formula	symmetry	case	functional	result
InSiS	R-3m	-	r²SCAN	electron-phonon coupling strength calculated with r2SCAN at a hole concentration of 0.05 per atom 0.399; logarithmic average phonon frequency ω_log at 0.05 holes per atom in r2SCAN 15.3 meV; anisotropic Tc at a doping of 0.05 holes per atom (r2SCAN) 0.6 K; r2SCAN superconducting transition temperature at a doping of 0.05 holes per atom 0.6 K
Mg₂PtSi	P6₃/mmc	-	r²SCAN	ΔHf -0.66 eV per atom
Mg₃ZnS₄	Pmn2₁	temperature: 300	r²SCAN+rVV10	r2SCAN BTE lattice thermal conductivity along c at 300 K 14.31 W m-1 K-1
Rb₄V₂O₇	C2/m	-	r²SCAN+U	ΔHf -2.38 eV per atom
Y₂SiH	Cmcm	-	r²SCAN	ΔHf -0.72 eV per atom
MgSO₃	Pnma	-	Boltzmann equation in r²SCAN	r2SCAN BTE coherent share of κ_lat at 300 K 5.77 %; ratio of κL in the most conductive direction to that in the least conductive at 300 K (Boltzmann transport, r²SCAN) 1.31; lattice thermal conductivity along the least conductive direction at 300 K (BTE, r2SCAN) 6.35 W m-1 K-1; mean relative phonon linewidth at 300 K (BTE, r2SCAN) 1.71 %; isotropic average of the lattice thermal conductivity at 300 K at the r2SCAN level 7.24 W m-1 K-1
Li3BN2	P42/mnm	-	G₀W₀@r²SCAN, before the exciton	calculated G₀W₀ quasiparticle gap (excitonic effects neglected) 5.68 eV
Ca6N3I2Cl	P-3m1	-	r²SCAN	shear modulus G 38 GPa; Young's modulus 95 GPa